Simulation summary

When a C atom (in C5H12CuNO; bonded to 2 H, N and C) of the adsorbed product of the step O-H* + Cu(dmap)2 → O-Cu(dmap)* + Hdmap (dmap = 1-dimethylamino-2-propoxo) on α-cristobalite SiO2(101) with 4.9 single silanols per nm² (coverage 0.61 per nm²) is calculated with PBEsol ΔSCF on r2SCAN+rVV10 geometries (remark: not checked against measurements; the product may have lower forms), the C 1s chemical shift referenced to the carbon atom bonded to 4 H in the free CH$_{4}$ molecule is 1.15 eV.